First-principles data

Calculations on Ti/Nb(110), single adatom at a close-packed step with r²SCAN+rVV10 (remark: this method missed its lab check on barriers; functionals disagree on its spin; the slab's magnetism may be an artefact) yield a hopping barrier on the upper terrace of 0.115 eV, a hopping barrier along the step's foot of 0.239 eV, a barrier for descending the step by a hop, from its upper edge of 1.159 eV, a Ehrlich-Schwoebel barrier by a hop (descent saddle less terrace saddle) of 1.048 eV, a barrier for descending the step by exchange, from its upper edge of 0.546 eV and a Ehrlich-Schwoebel barrier by exchange (descent saddle less terrace saddle) of 0.436 eV.